Calculated properties

| Compound | Space group | Case | Method | non-dissociative H₂O adsorption energy with the r2SCAN functional [eV] |
|---|---|---|---|---|
| Zr5N2 | C2/c | (20-1) surface | DFT (r2SCAN) | -1.06 |
| Pt₂InSb (10-10) surface | P-6m2 | - | DFT (r2SCAN) | -0.47 |